## AgAu3In4O8 in R-3m
OFR2 results
remark: doubtful: it includes the strain energy of another functional's geometry
AgInO<sub>2</sub>–AuInO<sub>2</sub> mixing energy (R-3m endmembers as reference): -9.789 meV/atom